DFT results

In$_{2}$ScGaO$_{6}$ (space group R3) by LDA (remark: doubtful: it includes the strain energy of another functional's geometry) => E$_{mix}$ (ref. InScO$_{3}$ and InGaO$_{3}$, both R3c) 2.666 meV/atom
Co$_{2}$CSe (space group Pmn2$_{1}$) by PW91 => calculated VBM–CBM gap 0.00 eV
RuRhAgAl (space group F-43m) by GGA-PBEsol => density of states N(E) averaged over approximately E$_{F}$ ± 0.4 eV 1.095 states/eV per atom
TiSSe (space group P3m1), 2D sheet, number of layers: 3 by optB88-vdW => WF 5.64 eV
SrMg$_{2}$N$_{2}$ (11-20) surface (space group P-3m1), 5.5 Å thick film by GGA-PBE => average nearest-neighbor distance 2.203 Å, slab thickness between the outermost nuclei 3.873 Å, smallest interatomic separation 2.053 Å
Li$_{5}$NCl$_{2}$ (11-20) surface (space group R-3m), 3.6 Å thick film by r²SCAN => surface energy γ 0.40 J m-2
SnSSe (space group Cm), 2D sheet, number of layers: 2 by LDA => hole effective mass (harmonic mean over directions) 0.419 mₑ
Cu2Ni3Sn2 (space group C2/m) by MACE-MPA-0 (machine-learned potential) => lowest q = 0 optical phonon frequency ν$_{opt}$ (minus sign if imaginary) 39.53 1/cm